Simulation summary

PET-OMat-S (machine-learned potential) predicts that Si6Sn5Ge [Cm, No. 8] has an atomic volume of 26.8 Å^3/atom.
LDA gives FeSi-type BeAu(001) (film thickness 4.7 Å) (remark: doubtful: it includes the strain energy of another functional's geometry) a surface energy γ of 1.41 J/m².
PBEsol predicts that Cu2RhZr3(100) [Cmmm, No. 65] (film thickness 9.1 Å) has a work function φ of 3.78 eV.
PBE0 predicts that ordered Ge2.5Si0.5N4 [F-43m, No. 216] has a computed widest DOS gap near the Fermi level EF of 3.984 eV and a computed energy separation between the highest filled and lowest empty states of 3.984 eV.
LDA predicts that Cl_Te (site 2 of 3) in Hf3SSe2Te3 [P3m1, No. 156] (with 16.7% chlorine) has a density of states N(E) averaged over approximately EF ± 0.4 eV of 0.306 states/eV per atom.
HSE06@PBE gives HgCd2STe2(010) [Imm2, No. 44] (film thickness 6.7 Å) a computed band-gap energy of 1.47 eV.
PBE+D3 predicts that the (11-20) surface of CuPt-ordered Ga2PAs [R3m] (6.0 Å film) (remark: doubtful: it includes the strain energy of another functional's geometry) has a surface energy γ of 0.87 J/m².
PBE gives orthorhombic IrSi(001) (film thickness 9.5 Å) an average nearest-neighbour interatomic distance of 2.397 Å, a film thickness measured between the outermost atomic centers of 8.264 Å and a minimum atomic pair distance r_min of 2.387 Å.